Simulation summary

PBEsol gives MgZn4Te5 (I-4m2) a lowest zone-center optical phonon frequency (negative if imaginary) of 35.59 cm^-1, a mean high-frequency relative permittivity of 8.248 and a zero-frequency electronic refractive index (directional average) of 2.872.